According to vdW-DF-cx, orthorhombic Hf2ZrNbN4 in No. 47 has an average DOS within approximately ±0.2 eV of the Fermi level of 0.332 states/eV per atom.
At the PET-OMAD-S (machine-learned potential) level, monoclinic MoAsP in No. 12 shows a bulk modulus B_0 of 159 GPa.
At the PET-MAD-S 1.6+D3(BJ) (machine-learned potential) level, monoclinic ZnCdAt4 in No. 10 shows a maximum zone-centre phonon frequency ω_max of the modelled cell of 146.6 cm^-1 and a mixing enthalpy with respect to P-3m1 CdAt2 and P-3m1 ZnAt2 of 5.630 meV atom⁻¹.
According to PET-MAD-S 1.6 (machine-learned potential), trigonal InGa5As3Sb3 in No. 156 (biaxial ε_∥ = +2.4%, (0001) plane) has an average volume per atom of 27.8 Å3/atom.
At the PET-OMAD-S (machine-learned potential) level, rhombohedral Pb3CdS2Se2 in No. 160 (-4.5% [11-20] uniaxial strain, lateral dimensions fixed) shows an E_strain of 14.16 meV atom⁻¹ and a uniaxial normal stress (compression negative) of -4.229 GPa.
At the DFT (r2SCAN) level, tetragonal CdZnGeS4 in No. 82 (remark: without LO-TO splitting) shows an ω_max(Γ) of 391 cm^-1.
At the r²SCAN+rVV10 level, monoclinic WOBr3 in No. 12 (uniaxial strain ε = -1% along [100]) shows a lowest ω_opt(Γ) (< 0 if imaginary) of 35.81 cm^-1.
According to HSE06+D3(BJ), trigonal Sn2TiS2Se4 in No. 164 (biaxial ε_∥ = +1.5%, (0001) plane) has a calculated minimum direct energy gap of 0.826 eV, an E_strain of 4.604 meV atom⁻¹ and a mean in-plane normal stress in the tension-positive convention of 2.221 GPa.
According to TASK, rhombohedral Rb4BeP2 in No. 166 has a calculated VBM–CBM gap of 3.20 eV.
At the DFT (PBEsol) level, tetragonal LaZn2Al2 in No. 123 (keeping the SrZn2Al2 lattice) shows an intrinsic resistivity at 300 K of 16.2 μΩ·cm.
According to DFT (PBEsol), BaAuSi3 in I4mm has an intrinsic resistivity at 300 K of 15.9 μΩ·cm.
At the DFT (r2SCAN) level, CaCdSi in P4/nmm (on the lattice of CaMgSi) shows an average DOS within approximately ±0.2 eV of the Fermi level of 0.177 states/eV per atom, a Drude plasma energy ħω_p averaged over directions of 1.714 eV, an ω_p (basal plane) of 1.934 eV, a c-axis unscreened plasma energy of 1.154 eV, a direction-averaged ρλ of 67.87 10⁻¹⁶ Ω m² and a ρλ perpendicular to the c-axis of 57.91 10⁻¹⁶ Ω m².
According to DFT (r2SCAN), tetragonal W2SiP in No. 99 has an average DOS within approximately ±0.2 eV of the Fermi level of 0.263 states/eV per atom and a mean Fermi speed of 6.477 10⁵ m/s.
At the DFT (LDA) level, monoclinic Si3C2 in No. 8 (biaxial ε_∥ = -0.8%, (001) plane) shows an average DOS within approximately ±0.2 eV of the Fermi level of 0.143 states/eV per atom.
According to r²SCAN+rVV10, monoclinic Cs2Ge2BrCl5 in No. 8 has an average electron effective mass of 0.84 m0.
At the DFT (PBEsol) level, Cd4SnSe3Te2 in R3m (remark: without LO-TO splitting) shows an ω_max(Γ) of 157 cm^-1.
At the WC level, Hf2InC MAX phase (4 GPa) shows an average DOS within approximately ±0.2 eV of the Fermi level of 0.245 states/eV per atom.
According to optB88-vdW, orthorhombic SrLaGa2 in No. 38 (remark: doubtful: it includes the strain energy of another functional's geometry) has an E_f of -0.52 eV/atom.
At the DFT (PBEsol) level, hexagonal TaZr3C2N2 in No. 187 shows a calculated VBM–CBM gap of 0.00 eV.
According to LMBJ, hexagonal CsBeP in No. 194 has an average electron effective mass of 0.39 m0.
At the DFT (r2SCAN) level, YHfCu2 in P4/mmm (on the lattice of YHfZn2) shows an average DOS within approximately ±0.2 eV of the Fermi level of 0.913 states/eV per atom, a mean Fermi speed of 3.014 10⁵ m/s, a Drude plasma energy ħω_p averaged over directions of 4.034 eV, an ω_p (basal plane) of 4.534 eV, a c-axis unscreened plasma energy of 2.779 eV and a direction-averaged ρλ of 13.16 10⁻¹⁶ Ω m².
According to PET-MAD-S 1.6 (machine-learned potential), Al2PSb in Pmc21 (at 6 GPa) has an average volume per atom of 22.8 Å3/atom.
According to DFT (r2SCAN), tetragonal Au2Cu in No. 129 (remark: without LO-TO splitting) has an ω_max(Γ) of 210 cm^-1.
At the DFT (r2SCAN) level, monoclinic AlGa3TiO8 in No. 8 (15 GPa) shows a static relative permittivity of 26.3.